DFT results

CaNbNO2 (space group I4/mcm, No. 140) was studied in GAM, where its volume equals 12.5 Å³/atom.